We ran r2SCAN+rVV10 on Ba2Ni2GeP in Pnma (species: Ba) and found that its energy to give off solid Ba is 0.68 eV per Ba atom and its first-stage gravimetric barium release capacity is 13.9 %.